First-principles data

Formula & Symmetry & System & Theory & Remark & Result \\
\hline
single interstitial Ag atom in a-HfSiO$_{4}$ & - & Fermi level at mid-gap & PBEsol on r2SCAN geometries & not checked against measurements; a learned potential made the glass & lowest-energy charge state 1 e \\
1L SnSiSeTe (SnS-type, top Si/Se, bottom Sn/Te) & - & relaxed from a polar start & r2SCAN+rVV10 & not checked against measurements; another form is lower than the polar one & Sn-Se bond length (5-coordinated Sn) 2.71 Å; shortest Sn-Te bond distance (Sn coordination number 5) 2.90 Å; longest Sn–Te contact around Sn in 5-fold coordination 3.55 Å; Si-Se bond length (3-coordinated Si) 2.54 Å; Si-Te bond length (3-coordinated Si) 2.67 Å \\
wurtzite gallium nitride & - & $\mathrm{Fe_{i}}$, charge +3, 5 unpaired electrons, no free-carrier scattering, 1e20 defects/cm³ & PBEsol (partly with r2SCAN force constants) + T-matrix and Boltzmann transport & the same calculation in r2SCAN missed its lab check on dopants that give free carriers; the defect's scattering is probably a little low; leaves out scattering by the defect's spin or reorientation & average inverse relaxation time for phonon-defect scattering at 1 THz 0.10 ns⁻¹; average inverse relaxation time for phonon-defect scattering at 1.5 THz 0.64 ns⁻¹; average inverse relaxation time for phonon-defect scattering at 2 THz 2.9 ns⁻¹; average inverse relaxation time for phonon-defect scattering at 3 THz 100 ns⁻¹; average inverse relaxation time for phonon-defect scattering at 4 THz 130 ns⁻¹; average inverse relaxation time for phonon-defect scattering at 6 THz 130 ns⁻¹ \\
hydroxylated anatase TiO2(001), with 4.7 terminal OH per nm² & - & reaction O-H* + AlCl3 → O-AlCl2* + HCl (first ligand exchange), 1.28 nm² cell & HSE06-D3(BJ)//r2SCAN+rVV10 & r2SCAN+rVV10 missed its lab check on barriers & E$_{a}$ from the adsorbed state 0.94 eV; E$_{TS}$ relative to separated reactants -1.44 eV; reverse barrier from an intermediate 0.68 eV \\
bare Ni(111) & - & ordered monolayer of the sulfonic acid C12H26O3S (R-SO3H → RSO3* + ½ H2, R = dodecyl), 3.21 molecules per nm², 1 per cell & r2SCAN+rVV10 on rev-vdW-DF2 geometries & not checked against measurements & energy of reaction per attached molecule starting from the unfunctionalised substrate and the gas (negative if downhill) -2.42 eV; Φ$_{bare}$ 5.02 eV \\
amorphous SiO$_{2}$ surface with 1.4 free OH/nm² & - & etch step (*O)SiF3 + HCl(g) → *OH + SiClF3(g) (HCl breaking the last Si-O back bond; once the site has reacted with 2 HF), at the Si that starts bonded to F at 1.56, F at 1.57, F at 1.58 and O at 1.59 Å, whose 1.59 Å bond breaks, 1.45 nm² cell & transition-state theory on rev-vdW-DF2//r2SCAN+rVV10 & r2SCAN+rVV10 missed its lab check on barriers; one patch of a glass that a learned potential made; one site of one small amorphous model; the surface is metastable, as it has a lower form & log10(r/s⁻¹) for barrier crossing per vacant site from the gas at 1 Torr and 25 °C -13.4; log10(r/s⁻¹) for barrier crossing per vacant site from the gas at 1 Torr and 250 °C -6.9; log10(r/s⁻¹) for barrier crossing per vacant site from the gas at 1 Torr and 600 °C -3.3; log base 10 of the per-second reaction rate constant of the adsorbed species at 25 °C -9.2; log base 10 of the per-second reaction rate constant of the adsorbed species at 250 °C -0.3; log base 10 of the per-second reaction rate constant of the adsorbed species at 600 °C 4.5 \\
the reaction (CH3)3CNH2* → CH3C(CH2)(CH3)NH2* + H* on Ru(0001) precovered with 1.9 (MeCp) per nm² & - & 1.59 nm² cell & optB88-vdW//rev-vdW-DF2 & the same calculation in rev-vdW-DF2 missed its lab check on clean surfaces' barriers & activation barrier relative to the adsorbed reactant 0.82 eV \\
dissociation of adsorbed Ir(cyclo[CCHCHCHCH])(CH$_{2}$CHCHCH$_{2}$) into Ir(CH$_{2}$CHCHCH$_{2}$)* and cyclo[CCHCHCHCH]* on Ir(100) & - & - & optB88-vdW//rev-vdW-DF2 & the same calculation in rev-vdW-DF2 missed its lab check; an adsorbate's ring lies on the surface, and has nearly left its metal & activation barrier relative to the adsorbed reactant 0.72 eV \\
4H-silicon carbide & - & complex formed by a vanadium substitutional on Si and a Sc substitutional on Si, on the quasi-cubic site of Si and the quasi-cubic site of Si, net spin 0 μB at charge 0 and 1 μB at charge -1, in a metastable form at charge 0 & HSE06 + one-dimensional multiphonon theory & other routes probably dominate; such values missed their lab check badly, and real capture can be far faster & direct multiphonon electron capture cross-section at 300 K, charge state 0 1.1e-20 cm²; direct multiphonon electron capture cross-section at 150 K, charge state 0 1.2e-20 cm²; direct multiphonon electron capture cross-section at 450 K, charge state 0 1.8e-20 cm²; electron capture coefficient C$_{n}$ at 300 K by direct multiphonon capture, initial charge state 0 2.2e-13 cm³/s; apparent activation energy for thermally activated electron capture, from σ$_{n}$(T) near 300 K, capture at charge 0 0.02 eV; direct multiphonon hole capture cross-section at 300 K, charge state -1 1e-20 cm² \\
bare monoclinic ZrO2(-111) & - & surface O atom (bonded to 2 Zr, and to Ga of the adsorbate; level with the adsorbate-free surface's top heavy atom) beside intact adsorbed GaEt3, coverage 0.75 per nm² & r2SCAN ΔSCF on r2SCAN+rVV10 geometries & its lab check passed, but had no case like this & E$_{B}$(O 1s) (adsorbate-free surface E$_{vac}$ = 0, calibrated to one experimental line) 534.68 eV; O 1s CLS relative to the substrate component -0.47 eV; initial-state contribution to the O 1s core-level shift relative to the substrate peak -0.62 eV; O 1s core-level shift from the substrate line (final-state part only) 0.15 eV \\
Si(100)-(2×1), with one H on each dimer atom, then modified (H replaced by I: 5.1 per nm²) & - & recoil ejection of SiI from the surface, kick along the outward normal to the group SiI as a whole, which has 3 Si-Si bonds to the surface and whose Si lies 2.35 Å below the highest atom, 1.18 nm² cell at 0 K, one trajectory after a recoil of 28.13 eV, the departing fragment being the kicked atoms with any ligands that hung on them, less any that have broken away & r2SCAN molecular dynamics & - & perpendicular kinetic energy of the ejecting fragment, t = 66.31 fs 19.40 eV; perpendicular kinetic energy of the ejecting fragment, t = 76.52 fs 18.92 eV; perpendicular kinetic energy of the ejecting fragment, t = 127.59 fs 1.60 eV; perpendicular kinetic energy of the ejecting fragment, t = 142.76 fs 1.58 eV \\
Al$_{3}$Cu$_{2}$ & P$\bar{3}$m1, no. 164 & freestanding [2$\bar{1}$$\bar{1}$0]-oriented nanowire, 1.16 nm in diameter,, 30 atoms per repeat, as Al18Cu12 & PBEsol on rescaled r2SCAN geometries & this method missed its lab check on elements' work functions & work function 4.30 eV \\
amorphous In-Ga-Zn oxide (In:Ga:Zn = 5:1:3) & - & random atom, defect-free & LAK ΔSCF on r2SCAN geometries & not checked against measurements; a learned potential made the glass & O 1s core-level shift (CLS) from the mean O 1s binding energy of the defect-free film, averaged over the 8 sites with 3 In and 1 Zn nearest neighbours -0.13 eV; mean O 1s binding energy of the 3 sites bound to 1 In, 1 Ga and 2 Zn minus that of all O atoms in the defect-free film 0.25 eV; O 1s core-level shift (CLS) from the mean O 1s binding energy of the defect-free film, averaged over the 3 sites with 1 In and 3 Zn nearest neighbours -0.06 eV; Zn 2p core-level shift (CLS) averaged over 12 sites and referenced to the mean Zn binding energy in the defect-free film -0.06 eV; lowest of 12 site-resolved zinc 2p binding-energy shifts, with the zinc mean in the defect-free film taken as zero -0.39 eV \\
bare (0001)-oriented β-Si$_{3}$N$_{4}$ surface & - & surface Si atom (bonded to 3 N, and to Cl of the adsorbate; 0.3 Å below the adsorbate-free surface's top heavy atom) beside the adsorbed product of the step SiCl3* → SiCl2* + Cl* (earlier: Si2Cl6 dissociates at its bond to SiCl3; SiCl3 = trichlorosilyl), coverage 0.67 per nm² & HSE06 ΔSCF on r2SCAN+rVV10 geometries & its lab check passed, but had no case like this; the surface is metastable, as it has a lower form; the product may have lower forms & E$_{B}$(Si 2p3/2) (adsorbate-free surface E$_{vac}$ = 0, calibrated to one experimental line) 107.24 eV; Si 2p3/2 CLS relative to the substrate component 0.43 eV \\
bare tetragonal SrTiO3(001), TiO2-ended & - & ordered monolayer of the amine C6H7N (R-NH2 → RNH2*, R = phenyl), 3.3 molecules per nm², 1 per cell & optB88-vdW on rev-vdW-DF2 geometries & this kind of calculation missed its lab check; such changes were mostly too negative & work function shift ΔΦ on coating (vacuum-level step, excluding band bending) -1.48 eV \\
monoclinic HfO$_{2}$($\bar{1}$11), initially bare, with 0.8 HBr per nm² added & - & recoil ejection of HfBr from the surface, kick along the outward normal to the group HfBr as a whole with ligands that it shared with its neighbours, which has 6 Hf-O and 2 Br-Hf bonds to the surface and whose Hf lies 2.03 Å below the highest atom, 1.31 nm² cell at 0 K, one trajectory after a recoil of 22.89 eV, the departing fragment being the kicked atoms with any ligands that hung on them, less any that have broken away & r2SCAN molecular dynamics & - & restoring force on the departing fragment at 116.8 fs 4.57 eV/Å; restoring force on the departing fragment at 142.3 fs 0.75 eV/Å; restoring force on the departing fragment at 169.3 fs 1.24 eV/Å; restoring force on the departing fragment at 200.8 fs 0.25 eV/Å; restoring force on the departing fragment at 233.8 fs 0.31 eV/Å; restoring force on the departing fragment at 269.8 fs 2.73 eV/Å \\
additional Rh atom in BPSG containing three B and two P atoms for every 14 Si atoms & - & charge 0, mean over cells & r2SCAN+rVV10 on r2SCAN geometries & not checked against measurements; the glass is a bond-switching model & diffusion barrier for 10 Å of travel starting at the global-minimum site 1.47 eV \\
rock-salt lead selenide & Fm$\bar{3}$m, no. 225 & $\mathrm{Cd_{Pb}}$ & r2SCAN+rVV10 & - & Bader charge of the Cd atom in charge state 0 0.89 e \\
AlN (wurtzite), Si content 6.25% of cation sites, compensating cation vacancies 2.08% of cation sites & - & (0001) film at +2% biaxial strain, one quasi-random Al44Si3N48 cell, uniform polarization reversal through the layered hexagonal structure & HSE06 on r2SCAN+rVV10 geometries & - & theoretical electronic band gap (at the transition state) 4.59 eV \\
vacancy-compensated Lu-doped Pca2₁ Hf$_{0.5}$Zr$_{0.5}$O$_{2}$, Lu on 6.25% of cation sites and vacancies on 1.56% of O sites & - & clamped to the polar phase's (111) plane at +2% biaxial strain, in its own lowest orientation, one quasi-random Hf15Zr15Lu2O63 cell & PBEsol & not checked against measurements & total energy difference with respect to the Pca2_1 ferroelectric film 0.0 meV per formula unit \\
gas-phase reaction Hf(MeCp)2(CH3)2 + SiH(NH2)3 → HfH(MeCp)2(CH3) + Si(CH3)(NH2)3 & - & second reactant: a molecular model of a hydride on nitride; surface modeled: silicon nitride & ωB97X-D3(BJ) & - & ΔS‡ (298 K, 1 bar, singlet path, vs. separated reactants) -226.5 J/(mol K); change in zero-point energy on going from the free reactants to the singlet transition state 14.9 kJ/mol \\
Ge(100)-(2×1) with one OH and one H on each dimer, all OH on the same side of the dimer row & - & recoil ejection of H from the surface, kick along the outward normal to the H atom, which has 1 H-Ge bond to the surface and lies 0.66 Å below the highest atom, 1.28 nm² cell at 0 K & RPBE on r2SCAN geometries & the same calculation in r2SCAN missed its lab check on differences between elements' cohesive energies & unrelaxed removal energy of neutral H (all atoms fixed) 2.93 eV \\
α-alumina & - & $\mathrm{F_{O}}$–$\mathrm{C_{Al}}$ center, charge +1, spin 1/2, about C1 symmetry, nucleus: Al with 5 O at 1.83 to 2.13 Å and 1 F at 1.85 Å, 3.17 Å from the atom with the most spin & DD-PBE0 on HSE06 geometries & the isotropic part lacks core polarization & a$_{iso}$(²⁷Al) 16.6 MHz; ²⁷Al dipolar hyperfine coupling b (A$_{∥}$ = a$_{iso}$ + 2b) 1.50 MHz \\
amorphous InGaZnO$_{4}$ with a surface OH density of 6.9 nm⁻² & - & band of the bend of OH bonded to two Zn (one mode per cell) at the reacting site before the step O-H* + SiH3(NiPr2) → O-SiH3* + HNiPr2, 1.2 nm² cell & PBEsol & such values missed their lab check in r2SCAN+rVV10; one small patch, and a learned potential made the glass & harmonic vibrational frequency 767 cm^-1 \\